Simulation summary

crystal & space group & case & functional & result \\
\hline
InSbTe3 & R3m & neutral Te-on-In antisite, 35-atom cell & PBE+D3(BJ) & mean outward relaxation of the nearest neighbours around the defect 0.049 Å; maximum host-atom displacement 0.079 Å \\
Ti4CN3 & P4/mmm, no. 123 & neutral missing Ti atom (VTi) (next to 4 C and 2 N), supercell of 32 atoms & LAK & DOS near E_F (about ±0.4 eV) 0.280 states/eV per atom \\